The (101) surface plane of AcZnAsO (space group #129) (thickness t = 7.6 Å) was studied in DFT-r2SCAN, where its E_vac − E_CBM equals 2.93 eV.
Within DFT-r2SCAN, the (11-20) surface of CaHgBr2 (space group R-3m) (10.4 Å film) is found to have an E_vac − E_CBM of 2.15 eV.
The (010) surface plane of ordered Hg0.5Zn0.5S (space group #26) (thickness t = 13.8 Å) was studied in HSEsol, where its E_vac − E_CBM equals 4.41 eV.
Within HISS, a (100)-cut slab of BaMgAsF (~11 Å thick, indexed on the ordered crystal's axes, outermost As replaced by P) is found to have an E_vac − E_CBM of 2.01 eV.
Within DFT-r2SCAN, the (110) surface of Ba4PoI4 (space group C2/m) (9.2 Å film) is found to have an E_vac − E_CBM of 2.38 eV.
Within DFT-HSE06, the (110) surface plane of ordered Sr0.2Ca0.8S (space group #12) (thickness t = 11.4 Å) is found to have an E_vac − E_CBM of 2.26 eV.
The (100) surface plane of Cu2ZnO3 (space group #59) (thickness t = 7.8 Å) was studied in WC, where its E_vac − E_CBM equals 4.69 eV.
A sheet of Mo3S5Te (space group Cm) (2 layers) was studied in optB86b-vdW (remark: doubtful), where its E_vac − E_CBM equals 3.80 eV.
The (010) surface plane of Na2AuCoO4 (space group #38) (thickness t = 9.0 Å) was studied in DFT-r2SCAN (remark: not the ground state), where its E_vac − E_CBM equals 3.99 eV.
The (11-20) surface of GaAlPAs (space group P3m1) (3.9 Å film) was studied in DFT-r2SCAN, where its E_vac − E_CBM equals 3.66 eV.
Within DFT-HSE06, a 2D sheet of CdZn2Se3 is found to have an E_vac − E_CBM of 3.44 eV.
Within DFT-r2SCAN, the (110) surface plane of MgCuP (space group #216) (thickness t = 6.1 Å) is found to have an E_vac − E_CBM of 3.53 eV.
Within DFT-HSE06, the (100) surface plane of SrTeO4 (space group #60) (thickness t = 8.4 Å) is found to have an E_vac − E_CBM of 4.35 eV.
Within BEEF-vdW, the (101) surface of ScAgTe2 (space group P-421m) (15.1 Å film) is found to have an E_vac − E_CBM of 4.53 eV.
Within LAK, the (001) surface plane of Ge2Si5 (space group #12) (hydrogen-terminated film, 17.6 Å thick) is found to have an E_vac − E_CBM of 3.39 eV.
The (010) surface plane of SrLaCuSe3 (space group #11) (thickness t = 6.2 Å) was studied in DFT-PBEsol, where its E_vac − E_CBM equals 3.16 eV.